Calculated properties

Li₄KNBr₂ (space group No. 166) by M06-SX -> calculated E_g 2.12 eV
AlInNa₂SeS₃ (space group No. 1) by DD-PBE0 -> calculated E_g 4.14 eV
RuTi₃ (space group No. 71) by BEEF-vdW -> calculated E_g 0.00 eV
In2AlGaTe4 (space group I-42m) by BEEF-vdW -> calculated E_g 0.18 eV